{"formula": "WMo", "case": "(001)-oriented film, about 9 Å thick ({110} on the underlying cubic axes)", "xc": "PBE", "a-axis lattice constant [Å]": 3.169, "b-axis lattice constant [Å]": 4.486, "mean nearest-neighbour (NN) spacing [Å]": 2.679, "vertical distance between the top and bottom atoms [Å]": 6.627}
{"formula": "trigonal Mn2NiO3(10-10)", "sg": "P-3m1, trigonal", "case": "8.0 Å film", "xc": "PBE", "remark": "doubtful", "total magnetic moment per atom [μB/atom]": 1.4}
{"formula": "tetragonal TiZrCN(1 1 0)", "sg": "P4/mmm, tetragonal", "case": "11.2 Å film", "xc": "SevenNet-0 (machine-learned potential)", "surface energy per unit area [J/m²]": 1.3}
{"formula": "tetragonal WO3", "sg": "P4/ncc, tetragonal", "case": "substitutional Mo on the W site (MoW), 1 in 8", "xc": "r2SCAN", "remark": "doubtful: it includes the strain energy of another functional's geometry", "energy of substitution [eV]": 0.4}